DFT results

HgCuAl2O4 (P-6m2) was studied in HSE06+D3(BJ)-ATM, where its calculated energy band gap equals 0.00 eV.
HfSnO3 (R-3, rhombohedral) (biaxially strained by -1.5% in the (0001) plane) was studied in rev-vdW-DF2, where its calculated energy band gap equals 2.18 eV.